Simulation summary

TaSnS2Se2 in P-3m1, neutral Sn-on-Ta antisite, 24-atom cell, from the pure elements
functional: DFT-LDA
remark: doubtful: it includes the strain energy of another functional's geometry
formation enthalpy: 1.8 eV